DFT results

crystal; system; method; remark; result
(2×1)-reconstructed Si(100) carrying one H on every dimer atom; etch step (*Si)2(*SiH)Si(OH) + HF(g) → (*Si)2SiF(OH) + *SiH2 (HF breaking the Si-Si dimer bond), surface unit cell of 1.18 nm²; transition-state theory on HSE06-D3(BJ)//r2SCAN+rVV10; r2SCAN+rVV10 missed its lab check on barriers; "log10 of the pseudo-first-order rate constant in s⁻¹ per free site, from the gas at 1 Torr and 25 °C -16.6; log10 of the pseudo-first-order rate constant in s⁻¹ per free site, from the gas at 1 Torr and 250 °C -8.2; log10 of the pseudo-first-order rate constant in s⁻¹ per free site, from the gas at 1 Torr and 600 °C -3.6; log10 of the surface reaction rate constant in s⁻¹ at 25 °C, from the adsorbed state -14.1; log10 of the surface reaction rate constant in s⁻¹ at 250 °C, from the adsorbed state -2.6; log10 of the surface reaction rate constant in s⁻¹ at 600 °C, from the adsorbed state 3.5"
single-silanol-terminated (101) surface of α-cristobalite SiO2 with a hydroxyl density of 4.9 nm⁻²; etch step (*O)3Si(OH) + H2O(g) → (*O)2Si(OH)2 + *OH (H2O breaking the Si-O back bond, with a neighbouring group of the surface as the proton's relay), 1.63 nm² supercell; transition-state theory on HSE06-D3(BJ)//r2SCAN+rVV10 with a CCSD(T) cluster correction; "r2SCAN+rVV10 missed its lab check on barriers; a higher saddle may lie on the way; a lower path may exist"; "common logarithm of the rate in s⁻¹ per empty site for crossing the barrier from the gas at 1 Torr and 25 °C -30.7; common logarithm of the rate in s⁻¹ per empty site for crossing the barrier from the gas at 1 Torr and 250 °C -17.0; common logarithm of the rate in s⁻¹ per empty site for crossing the barrier from the gas at 1 Torr and 600 °C -9.7; log10 k (k in s⁻¹, reaction from the adsorbed state, 25 °C) -30.2; log10 k (k in s⁻¹, reaction from the adsorbed state, 250 °C) -12.2; log10 k (k in s⁻¹, reaction from the adsorbed state, 600 °C) -2.6"